Within PET-OMat-S (machine-learned potential), CaNiSn [P4/nmm] is found to have a bulk modulus B of 54 GPa. Ga<sub>2</sub>AlNSb<sub>2</sub> [I-4m2] was studied in LDA, where its D(E) averaged from about 0.2 eV below to about 0.2 eV above E<sub>F</sub> equals 0.347 states/eV per atom. HfScNi<sub>4</sub>Si<sub>4</sub> [Cmmm] was studied in PBEsol, where its volume equals 13.4 Å^3/atom. chalcopyrite MgSiAs<sub>2</sub> (biaxially strained by -1.5% in the (001) plane) was studied in LDA (remark: without LO-TO splitting), where its highest optical phonon frequency at Γ equals 394 cm⁻¹. Within BEEF-vdW, alpha-cristobalite SiO<sub>2</sub> [P4<sub>1</sub>2<sub>1</sub>2] (biaxially strained by -1% in the (110) plane) is found to have a total energy per atom referenced to zero strain of 0.842 meV per atom and an average in-plane stress (σ<sub>xx</sub> + σ<sub>yy</sub>)/2 (tensile > 0) of -0.525 GPa. NaAg<sub>3</sub>TiS<sub>4</sub> [P-43m] was studied in HSE06, where its theoretical VBM–CBM gap equals 2.48 eV. BaLaCuO4 [I4mm] (+1% biaxial strain in the (001) plane) was studied in r²SCAN, where its volume equals 14.1 Å^3/atom. AlTaO<sub>4</sub> [I4<sub>1</sub>md] was studied in HSE06, where its theoretical VBM–CBM gap equals 4.28 eV. NiCu [Pm-3m] was studied in HSE06, where its D(E) averaged from about 0.2 eV below to about 0.2 eV above E<sub>F</sub> equals 0.539 states/eV per atom, its spin polarisation near the Fermi level equals -55.74 % and its largest local magnetic moment (spin contribution) equals 0.775 μB. Within mBJ, MgSeF [C2/m] is found to have a theoretical VBM–CBM gap of 0.00 eV. BaBO<sub>3</sub> [P1] (P = 4.5 GPa) was studied in r²SCAN+D3(BJ), where its average ε<sub>∞</sub> equals 2.987 and its directionally averaged long-wavelength refractive index equals 1.728. Al5PAs4 [I-4] was studied in GFN1-xTB (tight binding), where its stiffness matrix element C44 equals 40.89 GPa, its Poisson's ratio from the Hill-averaged bulk and shear moduli equals 0.307, its H<sub>V</sub> (empirical estimate) equals 4.549 GPa, its longitudinal sound velocity v<sub>l</sub> (polycrystalline) equals 5.494 km/s, its aggregate shear-wave velocity V<sub>S</sub> equals 2.899 km/s and its Θ<sub>D</sub> (elastic) equals 346.6 K.